DFT results

- W₂SeTe₃ (space group P3̄m1): rev-vdW-DF2 ΔHf -0.15 eV atom⁻¹